Calculated properties

Ca/Zr co-substituted AlN in the layered hexagonal phase, kept flat, with cation-site fractions of 4.17% and 4.17%, respectively, stress-free, one quasi-random Al44Ca2Zr2N48 cell by HSE06 on r²SCAN+rVV10 geometries (remark: this method missed its lab check) → computed band gap (counting any defect levels) 3.69 eV